DFT results

formula & symmetry & theory & DMFT bandgap E$_g$ in the PM phase [eV] & mass renormalisation factor within DMFT & Sommerfeld coefficient γ per formula unit from DMFT [mJ/(mol K²)] & highest DMFT-calculated instantaneous local moment along the quantization axis [μ_B] & largest long-time local moment (z component, paramagnetic DMFT) [μ_B] \\
\hline
HfZr2Ni & Cmcm & PBEsol+DMFT at 600 K with a fixed double counting, paramagnetic & 0.0 & 1.02 & 11.4 & 1.05 & 0.02 \\